First-principles data

r²SCAN+rVV10 run on a-La2Si2O7, reaction La-O + HF → La-F + H-O of one molecule with one La-O bond, at one 2.46 Å bond picked as typical, with the attacked La bonded to 6 O, and the leaving O to 1 Si and 2 La at angles of 120° and 132° to the bond, in the product (remark: a learned potential made the glass; other bonds change too; the molecule falls apart with no barrier) finished: q_Bader(attacked La) = 2.27 e, Bader effective charge of the departing O atom = -1.52 e, QTAIM charge of the molecule's F atom = -0.79 e, QTAIM charge of the transferred H atom = 0.69 e
r²SCAN+rVV10 run on a-LaAlO3, reaction La-O + HF → La-F + H-O of one molecule with one La-O bond, at one 2.59 Å bond picked as typical, with the attacked La bonded to 7 O, and the leaving O to 1 Al and 3 La at angles of 92°, 99° and 102° to the bond, before the molecule comes (remark: a learned potential made the glass) finished: q_Bader(attacked La) = 2.17 e, Bader effective charge of the departing O atom = -1.50 e